interstitial O in amorphous InGaZnO4 of low density (5.53 g/cm³), at a site where it rests at charge 0 as a peroxide ion, with O bonded to Zn at 2.05 Å, Zn at 2.05 Å, Zn at 2.35 Å, and O bonded to Zn at 2.14 Å, In at 2.20 Å, In at 2.26 Å | r2SCAN (remark: a learned potential made the glass; not checked against measurements, and a related check on crystals missed; a single hole may be bound too weakly; one site in one model) | transition level below conduction band (0/-1): 0.76 eV | transition level below conduction band (-1/-2): 0.89 eV | transition level above valence band (0/-1): 0.64 eV | transition level above valence band (-1/-2): 0.51 eV
body-centered cubic Mo(211) with one adsorbed Si atom in each surface cell, lateral cell area of 146 Å² | r2SCAN + Boltzmann transport (remark: this method missed its lab check) | diffuseness 1 - p of electron scattering (share of drift momentum lost, 0 if specular): 0.586 | added resistivity times thickness per surface of a thick film (averaged over current directions): 6.72 μΩ cm nm | added resistivity times thickness per surface of a thick film (current along [1-1-1]): 5.91 μΩ cm nm | added resistivity times thickness per surface of a thick film (current along [01-1]): 7.53 μΩ cm nm | diffuse-scattering cross-section per defect: 29.5 Å² | rise in resistivity times thickness over the clean surface's, scaled to one defect per nm²: 3.38 μΩ cm nm
cyclo[C(CHCH)CCCHCH] adsorbate on the Si-terminated (111) surface of NiSi2 | rev-vdW-DF2 | net Bader charge on the adsorbate: -2.35 e | work function change on adsorption (one adsorbate per 1.15 nm²): -0.36 eV | highest harmonic wavenumber of the adsorbate: 3121 cm-1
Rh(CH2CHCH2)3* → Rh(CH2CHCH2)2(CH2CHCH)* + H* on Rh(111) precovered with 5.1 O/nm², surface cell area 1.57 nm² | RPBE//rev-vdW-DF2 (remark: any barrier to entering the layer is left out) | energy of the transition state relative to the gas-phase reactant: 1.30 eV
orthorhombic TiSi in Pnma, Si-rich by 0.2 at.% | r2SCAN + dilute-defect thermodynamics (remark: this method missed its lab check on diffusion in compounds) | effective activation energy at 300 °C of diffusion by the Si vacancy, formation plus migration (along c): 7.08 eV | effective activation energy at 300 °C of diffusion by the Ti vacancy, formation plus migration (along c): 3.99 eV | effective activation energy at 300 °C of diffusion by the divacancy, formation plus migration (along c): 5.80 eV | effective activation energy at 300 °C of diffusion by the Si interstitial, formation plus migration (along c): 4.09 eV
Nb (single atom) / free-standing pristine 1L 1H-MoSe2 | RPBE on r2SCAN+rVV10 geometries (remark: the same calculation in r2SCAN+rVV10 missed its lab check; a lower state that displaces an atom of the sheet isn't counted) | binding energy (at its deepest site, against the free atom, positive if bound): 2.80 eV
capture of a free electron by vapor-phase SiCl2(NH2)2 with dissociation to SiCl2(NH2)⁻ + NH2 | CCSD(T)//ωB97X-D3(BJ) (remark: not checked against measurements) | thermochemical threshold energy at 0 K: 2.53 eV
the reaction Al(CH3)2ClF* → Al(CH3)2Cl* + F* on Al-terminated Al3Ti(110) | harmonic transition-state theory on r2SCAN+rVV10//rev-vdW-DF2 (remark: the same calculation in rev-vdW-DF2 missed its lab check on barriers; an adsorbate has partly split) | log10 of the backward rate constant in s⁻¹ (300 °C, per site at unit coverages): 8.2
Ru in P63/mmc, P migration by the interstitial mechanism, at the highest saddle for diffusion along [001], P next to 3 Ru | r2SCAN | vibrational energy ħω of P in the fixed host (lower of two modes across the path): 78 meV | vibrational energy ħω of P in the fixed host (higher of two modes across the path): 78 meV
splitting of the Si–O linkage of Si(NH2)3-OSiH3 (a molecular model of silicon oxynitride) by a molecule of H3PO4 in aqueous media, associative pathway, 3 additional explicit waters, etchant concentration 1 mol/L | r2SCAN-D4/SMD//B3LYP-D4 (remark: this method missed its lab check; the change with temperature is unreliable; probably overstates the barrier, as another protonated group would leave first) | log10 of the Eyring rate per bond in s⁻¹ (80 °C, 1 mol/L of etchant): -3.8 | log10 of the Eyring rate per bond in s⁻¹ (160 °C, 1 mol/L of etchant): -0.8
Ge(100)-(2×1), with one OH and one H on each dimer, and every OH on the same side of the row, band of the Ge-O stretch of OH bonded to Ge (2 modes per cell) at the reacting site before the step O-H* + HfCl4 → O-HfCl3* + HCl, 1.3 nm² cell | PBEsol (remark: not checked against measurements) | infrared intensity (per cell, field normal to the surface): 56 km/mol
α-cristobalite SiO2(101) with 4.9 Q³ silanols/nm², C atom (in C2H6InO3; bonded to 3 H and O) of the adsorbed product of the step O-InMe2* + O3 → O-InMe(OOOMe)* (earlier: InMe3 binds at O-H and loses Me as CH4), adsorbed at an areal density of 0.61/nm² | r2SCAN ΔSCF on r2SCAN+rVV10 geometries (remark: its lab check passed, but had no case like this; the product may have lower forms) | core-level C 1s binding energy (from the vacuum level of the adsorbate-free surface, calibrated to one measured line): 292.07 eV